| Compound | Space group | System | Method | Remark | Substitutional energy [eV] |
|---|---|---|---|---|---|
| WAs$_2$ (tungsten diarsenide) | C2/m | Li substituting for W, 1 in 12 | hybrid DFT (HSE06) | doubtful: it includes the strain energy of another functional's geometry | -0.4 |
| Pd (palladium) | Fm-3m | substitutional Li impurity, 1 in 27 | DFT (r2SCAN) | - | -1.2 |